{"formula": "NbSe6Te2W3", "sg": "Pm, #6", "xc": "r2SCAN+rVV10", "unit-cell parameter a [angstrom]": 5.884, "b-axis lattice constant [angstrom]": 3.402, "unit-cell parameter c [angstrom]": 13.37}
{"formula": "La5Rh2Au", "sg": "Fmmm", "case": "Ru substituting for Rh, 1 in 8", "xc": "PBEsol", "unit-cell parameter a [angstrom]": 11.04, "b-axis lattice constant [angstrom]": 11.04, "unit-cell parameter c [angstrom]": 13.84, "average distance from the dopant site to its 9 nearest neighbors [angstrom]": 2.976, "change in cell volume per atom [%]": -0.128}